Calculated properties

Q: What does DFT (r2SCAN) give for IrSi2 (Fm-3m) (uniaxial strain ∥ [001]: +2.4%, transverse dimensions constant)?
A: The lowest optical phonon at the zone centre (negative if imaginary) is 254.5 cm⁻¹.